Simulation summary

The complex formed by an O vacancy and a Zn-for-Al substitution in alpha-alumina (charge 0, spin 1/2, about C1 symmetry, nucleus: O with 4 Al at 1.87 to 1.98 Å, 3.9 Å from the atom with the most spin) was studied in r2SCAN on HSE06 geometries, where its electric quadrupole interaction constant eQV_zz/h of O-17 equals 2.54 MHz and its N↑ − N↓ in the atom's Voronoi cell equals 0.038 electrons.